compound	system	functional	remark	¹⁷O quadrupole coupling constant (C_Q) [MHz]
InGaZnO4 in the amorphous phase	O atom (bonded to 1 Ga and 2 Zn; 2.51 Å from the defect) at an O vacancy (charge +2; the missing O was bonded to 2 In and 2 Zn; nearest metals Zn at 2.1 Å, In at 2.3 Å, In at 2.4 Å, Zn at 2.6 Å and Ga at 3.2 Å)	LAK on r2SCAN geometries	such values missed their lab check; a learned potential made the glass	5.15